DFT results

| Crystal | Space group | Case | Method | Remark | Result |
|---|---|---|---|---|---|
| non-crystalline InGaZnO4 | - | O atom (bonded to 2 In and 1 Ga; 3.51 Å from the defect) at an O vacancy (charge 0; the missing O was bonded to 2 In and 1 Zn; nearest metals In at 1.7 Å, In at 2.0 Å, Zn at 2.6 Å, Ga at 3.4 Å and Ga at 3.7 Å) | DFT (r2SCAN) | not checked against measurements; a learned potential made the glass; with the core hole its sign may differ | O 1s XPS binding energy shift (initial-state approximation) referenced to the mean of all O sites in the defect-free film -0.46 eV; initial-state O 1s core-level binding energy shift relative to the same atom in the defect-free structure 0.04 eV |
| a-SiO2 slab with 4.1 surface OH per nm² | - | reaction [C7H18NO2Si]* + Ru(tmm)(CO)3 → [C7H18NO2Si]Ru(tmm)(CO)2* + CO (Ru(tmm)(CO)3 = tricarbonyl(trimethylenemethane)ruthenium) at a full inhibitor layer of (3-aminopropyl)triethoxysilane (bound by APTES + H* → SiC7H18NO2* + C2H6O; 1.4 per nm²), 1.45 nm² supercell | ωB97M-V//r2SCAN+rVV10 | not checked against measurements; one patch of a glass that a learned potential made; other bonds change too; the slab has a lower form | adsorbed-product state energy with respect to the isolated reactants 0.04 eV; ΔE_rxn (separated reactants → separated products) 0.05 eV |
| beta-Ga2O3 | C2/m | C on the O site, charge +1, spin 1/2, on the O site with 3 Ga at a mean 1.87 Å, about Cs symmetry, nucleus: O with 4 Ga at 1.91 to 2.07 Å, 2.73 Å from the atom with the most spin, mean of 2 alike | PBEsol on HSE06 geometries | this charge is never the stable one | isotropic part of the ¹⁷O hyperfine tensor -5.74 MHz; axial component of the ¹⁷O hyperfine tensor, (A∥ − A_iso)/2 -5.30 MHz; ¹⁷O nuclear quadrupole coupling e²Qq/h -1.72 MHz; integrated spin magnetization in the atom's Voronoi volume 0.032 electrons |
| adsorbed CHF3 on bare Co(0001) | - | undissociated, 1.19 molecules/nm² | r2SCAN+rVV10 | this method missed its lab check | E_slab+ads − E_slab − E_ads,free -0.24 eV |
| gaseous MoCpCl | - | name: chloro(cyclopentadienyl)molybdenum | B2GP-PLYP-D3(BJ)//ωB97X-D3(BJ) | not checked against measurements | ionisation energy (vertical) 6.78 eV; adiabatic ionisation energy 6.59 eV; vertical EA 0.94 eV; adiabatic EA 0.99 eV; anion vertical detachment energy 0.98 eV |
| beta-Si3N4 | P63/m | Mg on Si's site, charge -1, spin 1/2, about Cs symmetry, nucleus: N with 3 Si at 1.72 to 1.74 Å, 2.76 Å from the atom with the most spin, mean of 2 alike | hybrid DFT (HSE06) | - | isotropic part of the nitrogen-14 hyperfine tensor 0.83 MHz; axial part b of the ¹⁴N hyperfine interaction (A∥ = a_iso + 2b) 1.29 MHz; ¹⁴N NQCC -2.33 MHz; η 0.11; integrated spin magnetization in the atom's Voronoi volume 0.018 electrons; N_s↑ − N_s↓ in the atom's PAW sphere 0.001 electrons |
| clean (110) facet of Mo | - | reaction MoO2(acac)2 → C10H13MoO6* + H* (by C-H scission; MoO2(acac)2 = bis(acetylacetonato)dioxomolybdenum) at a full inhibitor layer of bis(dimethylamino)dimethylsilane (bound by SiMe2(NMe2)2 → SiC6H17N2* + ½ H2; 2.0 per nm²), less one molecule per cell,, 1.54 nm² supercell | optB88-vdW//r2SCAN+rVV10 | not checked against measurements | TS energy relative to separated reactants -4.63 eV; energy barrier with respect to the adsorbed state 0.79 eV; shift of the transition-state energy by the inhibitor, inhibited less uninhibited surface, each at its best site 1.11 eV; adsorbed-product state energy with respect to the isolated reactants -5.49 eV |
| the gas-phase ion-pair formation e⁻ + GaMe2(CH2SiMe3) → GaMe(CH2SiMe3)⁺ + CH3⁻ + e⁻ | - | - | r2SCAN-D4//ωB97X-D3(BJ) | not checked against measurements | reaction threshold energy from thermochemistry at 0 K 8.79 eV |